Simulation summary

## In4O9Sc2 (No. 165), ion: O, by: vacancy, directions: 1
a search for hops corrected in HSE06 (with a learned potential, which alone relaxed some or all structures) results
remark: here with no correction for the supercell's size
migration barrier for O by vacancies along the easiest path, by HSE06: 0.87 eV